Simulation summary

LDA on r2SCAN+rVV10 geometries run on free-standing TiO2 in the rutile structure (P42/mnm, (110) slab, thickness = 6 cation layers), dopants in the second cation layer: 2 Gd for Ti and 1 O vacancy in a bare 2×1 cell of 38 Å² (remark: the same calculation in r2SCAN+rVV10 missed its lab check) finished: dopant segregation energy ΔE_seg from the slab centre (negative when favoured) = -0.214 eV per Gd
LDA on r2SCAN+rVV10 geometries run on a free-standing (101) film of 6 cation layers cut from tetragonal (P42/nmc) Hf0.5Zr0.5O2, indexed on a 3.6 × 3.6 × 5.2 Å cell, Hf and Zr in alternate planes, with 2 H2O taken up on each face, doped with 2 Gd for Hf and 1 O vacancy per 45 Å² cell, dopants in the outermost cation layer at the face with the higher vacuum level before doping (remark: the same calculation in r2SCAN+rVV10 missed its lab check) finished: dopant segregation energy ΔE_seg from the slab centre (negative when favoured) = -0.251 eV per Gd